DFT results

rev-vdW-DF2 gives Rh(CH3NC(CH2)NCH3)(CO)2 adsorbed on Si-terminated MnP-type RhSi(011) (axes b < a < c) (remark: this method missed its lab check) an energy of formation from Rh(s), CH4(g), NH3(g), H2O(g) and H2(g) of 5.98 eV.
r²SCAN + spin-orbit coupling + Boltzmann transport with a constant mean free path gives LaRhGe3 (I4mm, #107) (r²SCAN geometry) (remark: the same calculation in r2SCAN missed its lab check) an ordinary R_H (B ∥ a, B → 0, 295 K) of 0.872 ×10⁻¹⁰ m³/C, a low-field ordinary Hall coeff. (295 K, B ∥ c, n-type negative) of 3.68 ×10⁻¹⁰ m³/C and a direction-averaged initial slope dρ_H/dB of the ordinary Hall resistivity at 295 K (negative if electron-like) of 1.81 ×10⁻¹⁰ m³/C.
r²SCAN+rVV10 predicts that the reaction triazole → C2H2N3* + H* (by C-H scission; triazole = 1,2,4-triazole) on bare (110) face of molybdenum (slab cell with a surface area of 1.12 nm²) (remark: this method missed its lab check on barriers) has a ΔE‡ (from the adsorbed state) of 0.91 eV and a ΔE‡ relative to the separated reactants of -1.48 eV.
ωB97X-D3(BJ) predicts that gaseous PtBr2⁻ (doublet, anion of: platinum dibromide) has a stockholder (Hirshfeld) charge on Pt of -0.12 e, a Hirshfeld charge q(Br) per atom of -0.44 e, a Hirshfeld atomic spin population of platinum of 0.81 and a Hirshfeld atomic spin population of each Br of 0.09.
ωB97X-D3(BJ) predicts that gaseous Co(PF3)3⁻ (singlet, anion of: tris(trifluorophosphine)cobalt) has a ZPVE of 0.848 eV.
r²SCAN+rVV10 gives methoxo(methyl)bis(methylcyclopentadienyl)hafnium adsorbed on a full inhibitor layer of bis(dimethylamino)dimethylsilane (bound by SiMe2(NMe2)2 → SiC6H17N2* + ½ H2; 1.9 per nm²) on bare (0001) face of ruthenium (slab cell with a surface area of 1.57 nm²) a shortest C–H distance between the molecule and an inhibitor (C in the molecule, H in the inhibitor) of 2.47 Å, a vertical distance of the precursor's Hf above the undisturbed layer's highest heavy atom of 2.1 Å and a net charge of the adsorbed molecule by Bader charge analysis of -0.01 e.
HSE06 on r²SCAN geometries gives an O atom (bonded to 2 Ga and 1 Zn at 1.83 to 2.00 Å) in a-InGaZnO4 model prepared by cooling at 270 K/ps (no defects, quench #1) (remark: such values missed their lab check; a learned potential made the glass; the sign means little, as η is near 1) a ¹⁷O quadrupole coupling constant (C_Q) of -5.85 MHz.
HSE06 ΔSCF on r²SCAN+rVV10 geometries predicts that a surface Hf atom (bonded to 6 O, and to C of the adsorbate; 1.6 Å below the adsorbate-free surface's top heavy atom) beside intact adsorbed hexafluorobutadiene on hydroxylated monoclinic HfO2 (-111) facet with 2.3 terminal OH and 2.3 μ-OH groups per nm² (θ = 0.76 nm⁻²) (remark: its lab check passed, but had no case like this; its calibration, in a metal, may not carry over; a bond of the surface opens; less sure for a transition metal in a compound) has a binding energy E_b of the hafnium 4f7/2 level with respect to the vacuum level of the surface without adsorbates (calibrated to one measured line) of 21.02 eV.
optB88-vdW//rev-vdW-DF2 gives the reaction Rh(cod)(Cp)* + H* → Rh(cod)* + CpH* on Rh(211) (cod: 1,5-cyclooctadiene) (remark: this method puts whole depositions too far uphill) an energy of reaction with all species adsorbed separately of -1.45 eV.
harmonic transition-state theory on r²SCAN+rVV10//rev-vdW-DF2 predicts that the TiH(NH2)* fragmentation step giving TiH* + NH2* on a TiN(100) slab with an N/Ti mixed termination (remark: the same calculation in rev-vdW-DF2 missed its lab check on barriers) has a log10 k_fwd (s⁻¹) at 200 °C of -8.2, a log10 k_fwd (s⁻¹) at 300 °C of -4.6, a log10 k_fwd (s⁻¹) at 400 °C of -2.0 and a log10 of the reverse reaction rate per site in s⁻¹ at unit coverages and 300 °C of 10.6.
HSE06-D3(BJ)//r²SCAN+rVV10 with a ωB97M-V cluster correction gives the reaction GeH2(g) → GeH2* (addition to dangling bonds; the Ge atom bridges the two sites) at the two atoms of the upper terrace's last dimer (bare Si and bare Si) on otherwise H-passivated Si(001)-2×1 surface with rebonded SB steps (lateral cell area of 4.73 nm²) (remark: not checked against measurements) an overall reaction energy, from the separated reactants to the product of -2.94 eV.
LC-ωPBE-D3(BJ)/SMD//B3LYP-D4 gives Ge–Si bond cleavage in GeH2(OH)-SiH3 (a cluster model of SiGe) by HF in aqueous solution (extra explicit H2O: 3, etchant: 1 mol/L, pathway: direct, no adduct) (remark: this method missed its lab check; the change with temperature is unreliable; ωB97M-V's barriers for Ge and SiGe are far above those from measured etch rates) a log10 of the pseudo-first-order Eyring rate constant per bond in s⁻¹ at 80 °C and 1 mol/L etchant of -11.8.
transition-state theory on optB88-vdW//r²SCAN+rVV10 predicts that the reaction O-H* + Ru(EtCp)2 → O-Ru(EtCp)* + EtCpH (Ru(EtCp)2 = bis(ethylcyclopentadienyl)ruthenium) at a full inhibitor layer of bis(dimethylamino)dimethylsilane (bound by SiMe2(NMe2)2 + H* → SiC4H12N* + C2H7N; 0.7 per nm²) on methylated a-SiO2 (SiOCH model) with 2.8 Si-CH3 and 1.4 OH per nm² (supercell area 1.45 nm², p_gas = 10 Pa) (remark: not checked against measurements; an unconfirmed saddle; one patch of a glass that a learned potential made; the slab may have a lower form; with estimated vibrations) has an activation energy for reaction out of the adsorbed state from the Arrhenius equation at 250 °C of 2.14 eV, a log10(k/s⁻¹) from the adsorbed state at 250 °C of -7.5, a log10 of the reverse rate constant in s⁻¹ at 250 °C of 7.5 and a log10 γ (γ = reaction probability per collision) at 250 °C of -18.9.
rev-vdW-DF2 on r²SCAN+rVV10 geometries predicts that the reaction Hf-N + NH3 → Hf-NH2 + H-N of one molecule with one Hf-N bond in glassy Hf2Si2O5N2 (for a representative 2 Å Hf–N bond, attacked Hf coordinated by 5 O and 1 N, leaving N by 2 Si and 1 Hf at 100° and 139° to the bond) (remark: barely checked against measurements; a learned potential made the glass; other bonds change too; probably about 0.2 eV too low, to judge by coupled cluster on molecules; the search is unsure in glasses with a metal; the attacked bond doesn't fully break; a higher saddle may lie on the way) has an energy of the transition state with respect to the separated reactants (free molecule and glass) of 1.87 eV.
optB88-vdW//r²SCAN+rVV10 gives the reaction Hf(OiPr)4 → C12H27HfO4* + H* (by C-H scission; Hf(OiPr)4 = tetraisopropoxohafnium) at a full inhibitor layer of butanethiol (bound by BuSH → C4H9* + S* + ½ H2; 2.7 per nm²) on bare (110) face of tungsten (slab cell with a surface area of 1.48 nm²) (remark: not checked against measurements) a reaction energy from the separated reactants to the adsorbed products of -1.15 eV.
HSE gives substitutional Ta on the Hf site in HfZrO4 (P21, #4) (alloy with ordered site occupancies) (remark: this method missed its lab check) a highest thermodynamically stable charge state of 1 e and a lowest stable net charge of -3 e.
ωB97X-D3(BJ) predicts that gaseous MoHCl3⁺ (doublet, cation of: trichlorohydridomolybdenum) has a stockholder (Hirshfeld) charge on Mo of 0.79 e, a stockholder (Hirshfeld) charge on H of 0.00 e, a minimum Hirshfeld charge on a single Cl atom of 0.04 e, a highest Hirshfeld charge on any Cl atom of 0.09 e, a Hirshfeld atomic spin population of molybdenum of 0.79 and a Hirshfeld atomic spin population of hydrogen of 0.01.
DFT-LDA gives anatase TiO2 co-doped with 2 Sc and 2 Sb on Ti sites per 8 formula units (lowest in energy of the arrangements tried, cell shape and volume relaxed) (remark: the same calculation in r2SCAN+rVV10 missed its lab check; these methods wrongly put other TiO2 phases below rutile) an energy relative to rutile of 44.4 meV per formula unit.
RPBE on rescaled r²SCAN geometries predicts that a free-standing [10-10] NW (diameter 1.16 nm) of Os (P63/mmc, #194) (36-atom repeat unit) (remark: not checked against measurements) has an excess energy with respect to bulk at 0 K of 1.078 eV/atom and a (E − E_bulk)/A at 0 K (A the nominal surface area) of 3.52 J m⁻².
r²SCAN predicts that a two-dimensional CuInP2S6 monolayer of the CuInP2S6 type (at +4% biaxial strain, in a form with the mobile ion in the middle plane, moved towards the phosphorus, on the polar form's lattice) (remark: not checked against measurements) has an energy difference from the polar phase of 335.88 meV per 10-atom cell.
GGA-PBEsol gives a 5-atom Cu cluster on bare cubic TaN(100), distorted (lowest flat-lying form) (remark: a soft, vacancy-free slab, unlike the real crystal; the flat form isn't level) a shortest intracluster Cu–Cu distance of 2.34 Å, a distance to the nearest surface N atom of 1.94 Å, a net Bader charge of the cluster of -0.54 e, a m_s of the cluster (Hirshfeld, net) of 0.0 μB and a cluster/support interaction energy with the isolated cluster kept at its adsorbed geometry (positive for attraction) of 6.37 eV.
PBE0-D3(BJ)//ωB97X-D3(BJ) gives the gas-phase dissociative electron attachment e⁻ + SnCl4(NHMe2) → SnCl3(NHMe2)⁻ + Cl (remark: not checked against measurements) a thermochemical onset at 0 K of 0.01 eV.
LC-ωPBE gives an N DB with three Ga back bonds near the Al2O3/(0001) GaN interface (1.1 Å into the GaN from interface 2, the N face, (000-1), of GaN against Al2O3, total charge 0, reaction: N• + H2 → N-H + H) (remark: one path at one site in one model; the released atom ends up bonded, not free; a doubtful saddle; no saddle lies above both ends; not checked against measurements) a reverse activation energy of 0.88 eV.
r²SCAN+rVV10 predicts that the ZrCl4/GaAs(110) adsorption system with a bare substrate (associative (non-dissociative) adsorption at 0.74 nm⁻²) (remark: this method missed its lab check) has a binding energy to the surface (negative if bound) of -1.24 eV.